cubic BAs (F-43m), Ca on B's site; r2SCAN; no. of unpaired electrons for defect charge +1: 0.0; no. of unpaired electrons for defect charge 0: 1; no. of unpaired electrons for defect charge -1: 0.0; local magnetic moment on the Ca atom in charge state 0, within its PAW sphere: 0.02 Bohr magnetons
rhombohedral barium metatitanate, yttrium atom occupying a barium lattice site (Y<sub>Ba</sub>); r2SCAN; no. of unpaired electrons for defect charge +1: 0.0; no. of unpaired electrons for defect charge 0: 1
monoclinic hafnium(IV) oxide (P2<sub>1</sub>/c), bromine atom occupying an oxygen lattice site (Br<sub>O</sub>), Wyckoff position 4e, coordinated by 3 Hf and 1 O at an average distance of 2.19 Å; r2SCAN; no. of unpaired electrons for defect charge +3: 0.0
InAlP2 (P-4m2), Zn on Al's site; r2SCAN; no. of unpaired electrons for defect charge 0: 1; no. of unpaired electrons for defect charge -1: 0.0; local magnetic moment on the Zn atom in charge state 0, within its PAW sphere: 0.02 Bohr magnetons
rutile germanium(IV) oxide, ruthenium atom occupying a germanium lattice site (Ru<sub>Ge</sub>); r2SCAN (remark: the spin is unsure); no. of unpaired electrons for defect charge +2: 0.0; no. of unpaired electrons for defect charge 0: 2; no. of unpaired electrons for defect charge -1: 1; local magnetic moment on the Ru atom in charge state 0, within its PAW sphere: 1.49 Bohr magnetons; local magnetic moment on the Ru atom in charge state -1, within its PAW sphere: 0.84 Bohr magnetons
3R-moly disulfide (R3m), cerium atom occupying a molybdenum lattice site (Ce<sub>Mo</sub>); r²SCAN+rVV10 (remark: the spin is unsure); no. of unpaired electrons for defect charge -1: 1; no. of unpaired electrons for defect charge -2: 0.0; local magnetic moment on the Ce atom in charge state -1, within its PAW sphere: 0.12 Bohr magnetons
silicon carbodiimide nitride (Si<sub>2</sub>CN<sub>4</sub>) (Aea2), platinum atom occupying a silicon lattice site (Pt<sub>Si</sub>); r2SCAN (remark: the spin is unsure); no. of unpaired electrons for defect charge +2: 0.0; no. of unpaired electrons for defect charge +1: 1; no. of unpaired electrons for defect charge 0: 0.0; no. of unpaired electrons for defect charge -1: 1; no. of unpaired electrons for defect charge -2: 2; no. of unpaired electrons for defect charge -3: 1
ordered Ga<sub>0.875</sub>Al<sub>0.125</sub>As (F-43m), rhodium atom occupying a gallium lattice site (Rh<sub>Ga</sub>), alloy with ordered site occupancy, 4a crystallographic site with 4 adjacent arsenic atoms, 2.46 Å away on average; r2SCAN (remark: the spin is unsure); no. of unpaired electrons for defect charge +2: 0.0; no. of unpaired electrons for defect charge +1: 1; no. of unpaired electrons for defect charge 0: 0.0; no. of unpaired electrons for defect charge -1: 1; no. of unpaired electrons for defect charge -2: 2; local magnetic moment on the Rh atom in charge state +1, within its PAW sphere: 0.45 Bohr magnetons
ordered Ga<sub>0.5</sub>Al<sub>0.5</sub>Sb (P-4m2), sodium atom occupying a gallium lattice site (Na<sub>Ga</sub>), ordered phase of the alloy; r²SCAN+rVV10 (remark: the spin is unsure); no. of unpaired electrons for defect charge -1: 1; no. of unpaired electrons for defect charge -2: 0.0; local magnetic moment on the Na atom in charge state -1, within its PAW sphere: 0.01 Bohr magnetons
rhombohedral yttrium oxide fluoride (R-3m), silver interstitial defect (Ag<sub>i</sub>); r2SCAN (remark: the spin is unsure; a lower state may be missing); no. of unpaired electrons for defect charge +2: 1; no. of unpaired electrons for defect charge +1: 0.0; no. of unpaired electrons for defect charge -1: 0.0; local magnetic moment on the Ag atom in charge state +2, within its PAW sphere: 0.40 Bohr magnetons
aluminium antimonide (AlSb) (F-43m), silver interstitial defect (Ag<sub>i</sub>); r²SCAN+rVV10 (remark: a lower state may be missing; the guest may have taken a host atom's site); no. of unpaired electrons for defect charge -1: 0.0
Al<sub>7</sub>BN<sub>8</sub> (Cm), tantalum interstitial defect (Ta<sub>i</sub>), ordered phase of the alloy; r2SCAN (remark: the spin is unsure; a lower state may be missing; the guest may have taken a host atom's site); no. of unpaired electrons for defect charge +3: 0.0; no. of unpaired electrons for defect charge +2: 1; local magnetic moment on the Ta atom in charge state +2, within its PAW sphere: 0.63 Bohr magnetons